[vdW-DF2] tetragonal Y4Rh3Au [P4/mmm, no. 123]: DOS within ~0.4 eV of EF = 0.574 states/eV per atom
[rev-vdW-DF2] orthorhombic Hf6CuZn5 [Immm, no. 71], (001) surface plane, 20.7 Å thick layer: DOS within ~0.2 eV of EF = 0.725 states/eV per atom